La(Hf)–Sn(Hf) in monoclinic HfO2 (charge 0, spin 1/2, about C1 symmetry) was studied in PBEsol on HSE06 geometries, where its net unpaired spin on all hafnium atoms combined equals -0.01 electrons, its net unpaired spin on all lanthanum atoms combined equals 0.02 electrons, its net unpaired spin on all oxygen atoms combined equals 1.00 electrons and its net unpaired spin on all tin atoms combined equals 0.00 electrons.
Within PBEsol on HSE06 geometries, Si(Hf)–Ti(Hf) in zircon-type HfSiO4 (charge +1, spin 1/2, about C1 symmetry) is found to have a net unpaired spin on all hafnium atoms combined of -0.01 electrons, a net unpaired spin on all oxygen atoms combined of 1.03 electrons, a net unpaired spin on all silicon atoms combined of -0.01 electrons and a net unpaired spin on all titanium atoms combined of 0.00 electrons.
La on Hf's site next to Ta on Hf's site in HfZrO4 (Pc) (polar orthorhombic phase, Hf and Zr in alternate (001) planes, charge +1, spin 1/2, about C1 symmetry) was studied in r2SCAN on HSE06 geometries (remark: a lower, rearranged state exists), where its net unpaired spin on all hafnium atoms combined equals -0.02 electrons, its net unpaired spin on all lanthanum atoms combined equals 0.03 electrons, its net unpaired spin on all oxygen atoms combined equals 0.99 electrons, its net unpaired spin on all tantalum atoms combined equals 0.00 electrons and its net unpaired spin on all zirconium atoms combined equals -0.01 electrons.